## InGaZnO4 quenched into the amorphous state at 3 K ps⁻¹, Zn atom (bonded to 4 O at 1.91 to 2.03 Å), melt-quench model no. 4, without defects
LAK on r2SCAN geometries results
remark: such values missed their lab check; a learned potential made the glass
zinc-67 quadrupolar coupling C_Q: -23.2 MHz